First-principles data

We ran HISS on La4GeSi3 in Pmm2 (+1.5% biaxial strain in the (001) plane) and found that its near-Fermi-level density of states (DOS, window half-width ≈ 0.2 eV) is 0.644 states/eV per atom, its strain energy per atom is 6.228 meV/atom and its mean in-plane stress (negative in compression) is 2.523 GPa. We ran PBEsol+DMFT on SrNiSb$_{2}$O$_{6}$ in R3, #146 and found that its calculated E$_{g}$ is 3.1 eV. When PtCu$_{2}$ in P$\bar{3}$m1, #164 is calculated with HSE06, the near-Fermi-level density of states (DOS, window half-width ≈ 0.2 eV) is 0.246 states/eV per atom and the mean Fermi speed is 11.59 10⁵ m/s. When C$_{8}$H$_{6}$BrN$_{3}$O$_{2}$ in P$\bar{1}$, #2 (at 1 GPa) is calculated with r²SCAN+D3(BJ), the a is 4.574 Å, the b is 9.344 Å, the c is 9.486 Å, the mass density is 2.119 g/cm³, the average nearest-neighbor distance is 1.215 Å and the first-shell N bond distance (max.) is 1.429 Å. We ran PBEsol on Hf$_{3}$Pd$_{5}$ in P4/mmm, #123 and found that its min. optical phonon freq. at Γ (imag. as negative) is 53.41 cm-1. We ran PET-OMAD-S (machine-learned potential) on ordered In$_{1.25}$Al$_{0.75}$NSb in R3m, #160 and found that its min. optical phonon freq. at Γ (imag. as negative) is -25.36 cm-1. We ran WC on ZrMnGaC in P-6m2 and found that its net magnetization is 0.3 μB per atom. We ran r2SCAN on Rb$_{2}$PdH$_{6}$ in Fm$\bar{3}$m, #225 (-1% (001) biaxial strain) and found that its strain energy per atom is 0.286 meV/atom and its mean in-plane stress (negative in compression) is -0.269 GPa.